First-principles data

Calculations on wurtzite-structure GaN alloyed with Sc at 50% cation-site occupancy, Sc atoms filling entire columns along c (unstrained single-domain Ga24Sc24N48 supercell) with hybrid DFT (HSE06) (remark: the same calculation in r2SCAN+rVV10 missed its lab check) yield a piezoelectric constant d33 of 23.4 pm/V, a piezoelectric constant d31 of -8.4 pm/V, a piezoelectric constant d15 of -2.4 pm/V and a piezoelectric constant d33,f of a clamped film (along c) of 11.78 pm/V. With DFT (r2SCAN), we obtain for the polar Pca2₁ phase of HfO2 with 6.25 cat.% Yb and compensating vacancies on 1.56% of O sites (no applied stress, random alloy modelled by one Hf30Yb2O63 SQS, single-domain, axis convention: 1 the longest axis, 3 parallel to P on the fluorite-referenced branch) (remark: not checked against measurements) a piezoelectric constant d33 of -1.5 pm/V, a piezoelectric constant d31 of -3.1 pm/V, a piezoelectric constant d32 of -1.8 pm/V, a piezoelectric constant d15 of -3.0 pm/V, a piezoelectric constant d24 of 6.6 pm/V and a piezoelectric constant d33,f of a clamped film (along c) of -2.93 pm/V. With DFT (r2SCAN), we obtain for wurtzite AlN co-doped with 2.08% C and 2.08% O on the anion sublattice (unstrained single-domain Al48CN46O supercell) (remark: the same calculation in r2SCAN+rVV10 missed its lab check) a piezoelectric constant d33 of 4.8 pm/V, a piezoelectric constant d31 of -2.0 pm/V, a piezoelectric constant d15 of -2.3 pm/V and a piezoelectric constant d33,f of a clamped film (along c) of 3.64 pm/V. Calculations on wurtzite AlN with 2.08% B on the cation sublattice (fully relaxed, single Al47BN48 SQS, single domain) with hybrid DFT (HSE06) (remark: the same calculation in r2SCAN+rVV10 missed its lab check) yield a piezoelectric constant d33 of 5.2 pm/V, a piezoelectric constant d31 of -2.1 pm/V, a piezoelectric constant d15 of -2.5 pm/V and a piezoelectric constant d33,f of a clamped film (along c) of 3.94 pm/V. Calculations on wurtzite Zn0.67Mg0.33O with 16.7% Be on the cation sublattice (fully relaxed, single Zn24Mg16Be8O48 SQS, single domain) with DFT (r2SCAN) (remark: the same calculation in r2SCAN+rVV10 missed its lab check) yield a piezoelectric constant d33 of 12.3 pm/V, a piezoelectric constant d31 of -5.6 pm/V, a piezoelectric constant d15 of -7.9 pm/V and a piezoelectric constant d33,f of a clamped film (along c) of 6.52 pm/V. With DFT (r2SCAN), we obtain for polar orthorhombic (Pca21) Hf0.5Zr0.5O2 with Sn on 6.25% of the cation sites (stress-free, one quasi-random Hf15Zr15Sn2O64 cell, single domain, axis 1 the long one and 3 along the polarization as counted from fluorite) (remark: not checked against measurements) a piezoelectric constant d33 of -2.7 pm/V, a piezoelectric constant d31 of -7.3 pm/V, a piezoelectric constant d32 of -1.9 pm/V, a piezoelectric constant d15 of -5.5 pm/V, a piezoelectric constant d24 of 6.1 pm/V and a piezoelectric constant d33,f of a clamped film (along c) of -4.77 pm/V. Calculations on magnesium- and hafnium-codoped wurtzite GaN, with 4.17% and 4.17% of cation sites occupied, respectively (fully relaxed, single Ga44Mg2Hf2N48 SQS, single domain) with hybrid DFT (HSE06) (remark: the same calculation in r2SCAN+rVV10 missed its lab check) yield a piezoelectric constant d33 of 3.5 pm/V, a piezoelectric constant d31 of -1.6 pm/V, a piezoelectric constant d15 of -3.1 pm/V and a piezoelectric constant d33,f of a clamped film (along c) of 2.54 pm/V. With DFT (LDA), we obtain for wurtzite AlN with Li on 8.33% of the cation sites and Hf on 16.7% of the cation sites (stress-free, one quasi-random Al36Hf8Li4N48 cell, single domain) (remark: the same calculation in r2SCAN+rVV10 missed its lab check) a piezoelectric constant d33 of 20.8 pm/V, a piezoelectric constant d31 of -7.5 pm/V, a piezoelectric constant d15 of -4.4 pm/V and a piezoelectric constant d33,f of a clamped film (along c) of 12.12 pm/V. With DFT (r2SCAN), we obtain for polar orthorhombic (Pca21) HfO2 with Ca on 6.25% of the cation sites and compensating vacancies on 3.12% of the O sites (stress-free, one quasi-random Hf30Ca2O62 cell, single domain, axis 1 the long one and 3 along the polarization as counted from fluorite) (remark: not checked against measurements) a piezoelectric constant d33 of -1.2 pm/V, a piezoelectric constant d31 of -2.6 pm/V, a piezoelectric constant d32 of -2.4 pm/V, a piezoelectric constant d15 of -3.3 pm/V, a piezoelectric constant d24 of 5.8 pm/V and a piezoelectric constant d33,f of a clamped film (along c) of -2.74 pm/V. With r2SCAN+rVV10, we obtain for wurtzite AlN with Ti on 2.08% of the cation sites and C on 2.08% of the anion sites (stress-free, one quasi-random Al47TiCN47 cell, single domain) (remark: this method missed its lab check) a piezoelectric constant d33 of 5.4 pm/V, a piezoelectric constant d31 of -2.2 pm/V, a piezoelectric constant d15 of -2.4 pm/V and a piezoelectric constant d33,f of a clamped film (along c) of 4.11 pm/V. With hybrid DFT (HSE06), we obtain for wurtzite Al0.75Sc0.25N with Zn on 12.5% of the cation sites and compensating vacancies on 4.17% of the N sites (stress-free, one quasi-random Al30Sc12Zn6N46 cell, single domain) (remark: the same calculation in r2SCAN+rVV10 missed its lab check) a piezoelectric constant d33 of 18.4 pm/V, a piezoelectric constant d31 of -6.5 pm/V, a piezoelectric constant d15 of -2.5 pm/V and a piezoelectric constant d33,f of a clamped film (along c) of 11.23 pm/V. Calculations on strontium- and germanium-codoped wurtzite GaN, with 8.33% and 8.33% of cation sites occupied, respectively (fully relaxed, single Ga40Sr4Ge4N48 SQS, single domain) with DFT (LDA) (remark: the same calculation in r2SCAN+rVV10 missed its lab check; the atoms moved further after the cell was relaxed, which leaves some stress) yield a piezoelectric constant d33 of 4.5 pm/V, a piezoelectric constant d31 of -1.9 pm/V, a piezoelectric constant d15 of -4.6 pm/V and a piezoelectric constant d33,f of a clamped film (along c) of 3.35 pm/V. With DFT (r2SCAN), we obtain for magnesium- and vanadium-codoped wurtzite AlN, with 25% and 12.5% of cation sites occupied, respectively (fully relaxed, single Al30Mg12V6N48 SQS, single domain) (remark: the same calculation in r2SCAN+rVV10 missed its lab check; the gap is narrow, which makes responses unsure) a piezoelectric constant d33 of 9.6 pm/V, a piezoelectric constant d31 of -3.5 pm/V, a piezoelectric constant d15 of -2.0 pm/V and a piezoelectric constant d33,f of a clamped film (along c) of 6.52 pm/V. With hybrid DFT (HSE06), we obtain for lithium- and titanium-codoped wurtzite GaN, with 2.08% and 4.17% of cation sites occupied, respectively (fully relaxed, single Ga45Ti2LiN48 SQS, single domain) (remark: the same calculation in r2SCAN+rVV10 missed its lab check) a piezoelectric constant d33 of 2.9 pm/V, a piezoelectric constant d31 of -1.4 pm/V, a piezoelectric constant d15 of -2.8 pm/V and a piezoelectric constant d33,f of a clamped film (along c) of 2.14 pm/V. Calculations on cation–anion codoped Pca2₁ Hf0.5Zr0.5O2 (Gd on 6.25% of cation sites, F on 3.12% of anion sites) (no applied stress, random alloy modelled by one Hf15Zr15Gd2O62F2 SQS, single-domain, axis convention: 1 the longest axis, 3 parallel to P on the fluorite-referenced branch) with DFT (LDA) (remark: not checked against measurements) yield a piezoelectric constant d33 of -3.1 pm/V, a piezoelectric constant d31 of -0.9 pm/V, a piezoelectric constant d32 of -2.3 pm/V, a piezoelectric constant d15 of -1.7 pm/V, a piezoelectric constant d24 of 8.5 pm/V and a piezoelectric constant d33,f of a clamped film (along c) of -4.27 pm/V. Calculations on hexagonal wurtzite Al0.67Sc0.33N with a cation-site Mg fraction of 4.17% and an anion-site O fraction of 4.17% (fully relaxed, single Al30Sc16Mg2N46O2 SQS, single domain) with DFT (r2SCAN) (remark: the same calculation in r2SCAN+rVV10 missed its lab check) yield a piezoelectric constant d33 of 27.8 pm/V, a piezoelectric constant d31 of -9.7 pm/V, a piezoelectric constant d15 of -2.1 pm/V and a piezoelectric constant d33,f of a clamped film (along c) of 14.41 pm/V.